Simulation summary

## Cu2SiO3 (space group P212121)
r2SCAN results
formation energy: -1.62 eV atom⁻¹

## CaCeBiAuO6 (space group P2/m)
PBEsol results
formation energy: -2.04 eV atom⁻¹